{"formula": "CaZnTeSO₈", "sg": "P3m1", "xc": "DFT-PBEsol", "remark": "doubtful", "harmonic average of the effective mass of holes over crystal directions [m₀]": 4.495}
{"formula": "Si2N2O", "sg": "Cmc21", "case": "+3.6% shear strain between [100] and [010]", "xc": "DFT-PBEsol", "harmonic average of the effective mass of holes over crystal directions [m₀]": 2.347, "E(ε) − E(0) [meV per atom]": 3.532, "shear component of the stress tensor [GPa]": 2.615}
{"formula": "PdZnC₄N₄", "sg": "P4₂/mcm", "case": "pressurized to 3 GPa", "xc": "MS2", "harmonic average of the effective mass of holes over crystal directions [m₀]": 6.106}
{"formula": "Rb₂AgP", "sg": "Cmcm", "xc": "DFT-PBEsol", "harmonic average of the effective mass of holes over crystal directions [m₀]": 1.519}
{"formula": "LaYAl2O6", "sg": "Imm2", "case": "-0.8% uniaxial strain along [100]", "xc": "DFT-PBEsol", "harmonic average of the effective mass of holes over crystal directions [m₀]": 0.996, "E(ε) − E(0) [meV per atom]": 0.767, "uniaxial stress σ (positive in tension) [GPa]": -2.710}
{"formula": "ordered Zr₀.₅Ti₀.₅O₂", "sg": "I4₁md", "case": "pressurized to 12 GPa", "xc": "revTPSS", "harmonic average of the effective mass of holes over crystal directions [m₀]": 1.854}
{"formula": "SrSe₄", "sg": "C2/c", "xc": "DFT-r2SCAN", "harmonic average of the effective mass of holes over crystal directions [m₀]": 0.574}
{"formula": "CdHgZn₄Se₆", "sg": "P3m1", "xc": "DFT-r2SCAN", "harmonic average of the effective mass of holes over crystal directions [m₀]": 0.317}